compound	space group	system	method	density of electronic states g(E) within roughly 0.4 eV on either side of the Fermi level [states/eV per atom]
YZr2Pt9	P4/mmm	neutral Pt vacancy (site 1 of 4), 24-atom cell	HSE06	0.264
Pt2Pd4GeSi2	P1	neutral Ge-on-Si antisite (site 2 of 2), 27-atom cell	r²SCAN	0.208
Ti3Co2Pd2As4	Pm	Ir substituting for Pd (10-fold site), 1 in 6	PBEsol	0.688
Sr2Rh4Ga3Sn	P-4m2	neutral Sn-on-Rh antisite defect (site 1 of 3), 30-atom simulation cell	MN15-L	0.480